| formula | symmetry | case | method | remark | result |
|---|---|---|---|---|---|
| titanium disilicide | Fddd | C54 (b < a < c), compression along [100] with the remaining stresses relaxed | GGA-PBEsol | past the first instability in r2SCAN | true compressive stress (at 12% compressive strain) 63.5 GPa; true compressive stress (at 14% compressive strain) 76.4 GPa; true compressive stress (at 14.5% compressive strain) 76.8 GPa |
| V_O with 2 added H near the m-HfO₂(001)/a-SiO₂ interface | - | m-HfO₂ side of interface 1, defect-interface separation 2.5 Å | HSE | one site in one model; the passivant doesn't stay bonded at the defect; its depth differs with its charge | net spin moment (charge state +4) 0.00 μB |
| clean (-111) facet of m-ZrO₂ | - | band of the umbrella of CH3 bonded to Si (3 modes per cell) at the reacting site after the step SiMe3(NMe2) → SiMe3* + NMe2*, A_cell = 1.3 nm² | r2SCAN+rVV10 | not checked against measurements; the product may have lower forms | infrared intensity (per cell, field normal to the surface) 14 km/mol |
| reaction H2* → 2 H* on Al-terminated Al3Ti(110) precovered with 21.4 H per nm² | - | lateral cell area: 1.4 nm² | optB88-vdW//rev-vdW-DF2 | not checked against measurements; the surface itself rearranges | reaction energy (each species adsorbed separately) 0.22 eV |
| Ga vacancy near the SiO₂/GaN(1-100) interface | - | 1.5 Å into the GaN from interface 2, site bonded to 4 N | HSE | one site in one model; a metastable level; the defect moves or rebonds away from this site; this method missed its lab check | vertical level above valence band of GaN (charge +2 to +1) 1.63 eV; relaxation energy after the vertical transition (charge +2 to +1) 0.98 eV; vertical level above valence band of GaN (charge +1 to +2) -0.14 eV; relaxation energy after the vertical transition (charge +1 to +2) 0.80 eV; mass-weighted displacement ΔQ between the charge states (+2/+1) 4.2 amu^½ Å |
| N at the coincidence interface of Rh(111) with N-terminated WC-type TaN(0001) | - | solute coverage 1 atom per 1.00 nm², 16:13 coincidence cell, 13.9° rotation, TaN strained 1.5% and 1.5% | GGA-PBEsol | not checked against measurements; an idealized interface, with no sites tried inside the TaN | segregation energy from an interstitial site in bulk Rh (negative if bound) (most stable site) -0.46 eV |
| iridium oxide | P4₂/mnm | P at a vacancy trap on the Ir sublattice, P adjacent to 6 O | r²SCAN | - | Bader charge of P 3.50 e; Bader volume of P 3.4 Å³ |
| the reaction N2H4* → 2 NH2* on Ir(111) precovered with 1.9 hfac per nm² | - | 1.61 nm² cell, hfac: hexafluoroacetylacetonate | r2SCAN+rVV10//rev-vdW-DF2 | the same calculation in rev-vdW-DF2 missed its lab check on clean surfaces' barriers; the barrier may be too low, as DFT didn't follow the whole path; the clean surface's cell may differ in width | energy of the transition state less that on the clean surface, both relative to the gas -0.42 eV |